Calculated properties

| Formula | Symmetry | Theory | Remark | Mixing energy relative to Ru2Co5Ge2Si2 and Ru2Pt5Ge2Si2 in the P3m1 structure [meV atom⁻¹] |
|---|---|---|---|---|
| Ru2Co2Pt3Ge2Si2 | P3m1 | DFT-PBEsol | doubtful: the cell and its end members may not have kept one structure | 50.65 |